Calculated properties

According to PBEsol, the (100) surface of O4 Ti1 V1 [P-42_1m] (4.6 Å thick) has a workfunction of 5.17 eV. At the LDA level, a (0001) film of FeCo2 (about 12 Å thick ({111} on the underlying cubic axes)) shows a workfunction of 5.31 eV. At the r2SCAN level, the (001) surface of monoclinic CuF2 (9.4 Å thick) shows a workfunction of 7.53 eV. According to PBE, the (001) surface of Mn2SiGe [P21] (9.2 Å film) has a workfunction of 4.25 eV. According to PBE, the (001) surface of rock-salt HfC [Fm-3m] (20.9 Å film) has a workfunction of 4.07 eV. Measurements on HfC (Fm-3m) find a work function of 3.47 eV (298 K). At the PBE level, the (0001) surface of Ge1 Sn1 [P-6m2] (d_slab = 21.6 Å, hydrogen termination) shows a workfunction of 4.56 eV. According to r2SCAN+rVV10, the (100) surface of Fe1 Li1 P1 [P4/nmm] (3.6 Å thick) (remark: doubtful) has a workfunction of 3.97 eV. According to LDA, a 2D sheet of Mo1 Se1 Te3 Ti1 has a workfunction of 5.06 eV.